DFT results

At the r²SCAN on HSE06 geometries level, a substitutional titanium impurity at the zirconium site next to an oxygen-site vacancy in monoclinic zirconia (charge -1, spin 1/2, on the O site with 3 Zr at a mean 2.09 Å, about C1 symmetry, nucleus: O with 3 Zr at 2.11 to 2.22 Å and 1 Ti at 2.22 Å, 2.22 Å from the atom with the most spin) shows an eQV_zz/h at the ¹⁷O nucleus of -0.67 MHz and a site spin magnetisation (Voronoi-cell integration) of 0.023 electrons.